With one-shot HSE06 on r²SCAN+rVV10 orbitals and geometries, we obtain for a freestanding (110)-oriented nonpolar Pbcn HfO$_{2}$ thin film with a thickness of 6 cation layers (pristine surface, indexed using lattice parameters 4.9, 5.7 and 5.2 Å) (remark: not checked against measurements) a surface energy (mean of both faces) of 1.48 J/m2, an energy relative to the bulk monoclinic (P21/c) phase of 366.0 meV per cation and an energy of the crystal that it was cut from relative to the bulk monoclinic (P21/c) phase of 65.4 meV per cation.
With rev-vdW-DF2, we obtain for inward hopping of H at the Cu (100) facet (1.7 H/nm², most stable site at depth ≤ 2.15 Å → most stable site at 2.15–4.3 Å depth) an overall barrier (without zero-point energy) of 0.23 eV, a zero-point correction to the barrier of 0.04 eV and a rate prefactor (300 °C) of 7.2e+12 s⁻¹.
Calculations on one impact of a neutral 14.3 eV Xe atom on clean Pt(111) (angle to normal: 45°, impact parameters: 1.37 Å and 0.74 Å (two top-layer Pt atoms), slab temperature: 0 K, depth origin: topmost host atom, positive downward) with r²SCAN molecular dynamics (remark: one trajectory, not a mean) yield a distance from the projectile to its nearest atom (at 1.3 fs) of 4.44 Å, a distance from the projectile to its nearest atom (at 16.5 fs) of 4.00 Å, a distance from the projectile to its nearest atom (at 30.6 fs) of 3.68 Å, a distance from the projectile to its nearest atom (at 44.8 fs) of 3.22 Å, a distance from the projectile to its nearest atom (at 59 fs) of 2.65 Å and a distance from the projectile to its nearest atom (at 73.7 fs) of 2.15 Å.
With HSE06 hybrid DFT, we obtain for an N atom (bonded to 3 Si at 1.70 to 1.72 Å; 2.6 Å from the defect's centre; 2.1 Å into the amorphous Si3N4 from the interface) at interstitial H (charge -1; 1.1 Å into the amorphous Si3N4 from the interface) in a stack of Si(001) with an overlayer of Si$_{3}$N$_{4}$ (remark: one small model of the interface) an intrinsic-atomic-orbital (IAO) charge of N (ground state) of -1.13 e.